First-principles data

With ωB97X-D3(BJ), we obtain for the metathesis reaction TiH$_3$Cl + SiH$_4$ → TiH$_4$ + SiH$_3$Cl in the gas phase a Ti-H distance (new bond in the first product) of 1.69 Å, a Ti-H Mayer bond order (new bond in the first product) of 0.97, a Hirshfeld charge on the Ti in the first product of 0.57 e, a Si-Cl distance (new bond in the second product) of 2.05 Å, a Si-Cl Mayer bond order (new bond in the second product) of 1.13 and a Hirshfeld charge on the Si in the second product of 0.34 e.